First-principles data

Fe2CoNi (Pmmm)
functional: MACE-MPA-0 (machine-learned potential)
bulk modulus: 147 GPa

Mg4S3Te (Pm), +2.25% uniaxial strain along [010]
functional: SCAN
electron effective mass: 0.26 m_e